First-principles data

At the DFT-PBEsol level, a (110)-oriented surface of Fe4Rh5Zn (P4/mmm) (8.4 Å thin film) shows a density of states within about 0.2 eV of the Fermi level of 0.738 states/eV per atom, a spin polarisation near the Fermi level of -32.29 % and a largest spin moment on one atom of 3.231 μB.

At the DFT-PBEsol level, Al on the Sn site (Al(Sn)) in a sheet of SnAt2 (sublattice concentration 1/12) shows a calculated widest gap near the Fermi level of 1.042 eV and a calculated gap between filled and empty levels of 0.274 eV.

At the DFT (r2SCAN) level, Hf on the Pd site (Hf(Pd)) in pyrite-type PdN2 (sublattice concentration 1/8) shows a calculated gap between filled and empty levels of 0.000 eV.

At the r2SCAN+SOC level, HfSeHBr (R3m) shows a calculated band gap of 2.05 eV.

According to hybrid DFT (HSE06), the (100) surface of Sr2NiO3Cl (P4/nmm) (9.5 Å film) has a calculated band gap of 0.00 eV.

At the DFT (LDA) level, AgAu3O6 (P1) (remark: doubtful: it includes the strain energy of another functional's geometry) shows a formation energy of -0.25 eV per atom.

According to WC, a (11-20)-oriented surface of Ca2NiCu (R3m) (4.0 Å thin film) has a work function of 2.67 eV.

According to hybrid DFT (HSE06), Br substituting for Te (site 2 of 3) in Zn2SeTe (Cm) (1 in 9) has a calculated widest gap near the Fermi level of 1.771 eV and a calculated gap between filled and empty levels of 0.000 eV. When undoped ZnSe0.5Te0.5 (alloy, F-43m) is measured, the band gap is 2.12 eV.

According to MACE-MPA-0 (machine-learned potential), the (100) surface of MgAuCu2 (I4/mmm) (7.7 Å film) has a surface energy of 1.04 J/m².

At the r2SCAN+rVV10 level, a neutral Ni-on-Al antisite (Ni(Al)) in Zr2Ir2NiCuAl2 (P-4m2) (vs. pure elements, 32 atoms/cell) (remark: doubtful: it includes the strain energy of another functional's geometry) shows a formation energy of 1.89 eV.

At the DFT-PBEsol level, Sc2In3GaN6 (C2/m) shows a calculated widest gap near the Fermi level of 0.467 eV and a calculated gap between filled and empty levels of 0.467 eV.

According to DFT-PBEsol, a (010)-oriented surface of Fe5Si (Cmmm) (17.7 Å thin film) has a net magnetic moment of 1.49 μB per atom.